Computed values

Hg3Ca2Ge (space group #166) by GGA-PBE => density of states within about 0.2 eV of the Fermi level 0.470 states/eV per atom
LiAgSe (space group #123), on the lattice of InLiSe by GGA-PBEsol => density of states within about 0.2 eV of the Fermi level 0.353 states/eV per atom, mean Fermi velocity 5.110 10⁵ m/s
TaLaSr2As4 (space group #12), +0.5% uniaxial strain along [010] by GGA-PBE => density of states within about 0.2 eV of the Fermi level 0.206 states/eV per atom, energy relative to the unstrained cell 0.155 meV/atom, uniaxial stress, positive in tension 0.385 GPa
ZnTi2N2 (space group #99) by revPBE => density of states within about 0.2 eV of the Fermi level 0.508 states/eV per atom
Bi-IV, -0.8% biaxial strain in the (001) plane by GGA-PBE => density of states within about 0.2 eV of the Fermi level 0.556 states/eV per atom
NbGe3 (space group Pm-3n) by GGA-PBE => density of states within about 0.2 eV of the Fermi level 1.108 states/eV per atom
BaSi2 (space group #191) by revPBE => density of states within about 0.2 eV of the Fermi level 0.592 states/eV per atom
Li2O3 (space group Pn-3m), on the lattice of Ag2O3 by DFT-LDA (remark: doubtful) => density of states within about 0.2 eV of the Fermi level 0.764 states/eV per atom
ReZrNb2 (space group #10) by r²SCAN => density of states within about 0.2 eV of the Fermi level 0.932 states/eV per atom, mean Fermi velocity 4.570 10⁵ m/s
MoPF (space group P-6m2) by rev-vdW-DF2 (remark: doubtful) => density of states within about 0.2 eV of the Fermi level 1.095 states/eV per atom
Ru5NbAl4 (space group #83) by optB86b-vdW => density of states within about 0.2 eV of the Fermi level 0.558 states/eV per atom
Al3In3Au2Co2 (space group #6), -1.2% biaxial strain in the (001) plane by GGA-PBE (remark: doubtful) => density of states within about 0.2 eV of the Fermi level 0.352 states/eV per atom
NbMoS4 (space group P-6m2), at 1.5 GPa by RPBE => density of states within about 0.2 eV of the Fermi level 0.428 states/eV per atom
GaAuMg (space group #189), -2% biaxial strain in the (11-20) plane by MS2 => density of states within about 0.2 eV of the Fermi level 0.282 states/eV per atom
Co2PdSi6 (space group P-3m1) by WC => density of states within about 0.2 eV of the Fermi level 0.249 states/eV per atom
InN (space group #187) by LAK => density of states within about 0.2 eV of the Fermi level 0.046 states/eV per atom, energy relative to the wurtzite structure 634.9 meV/atom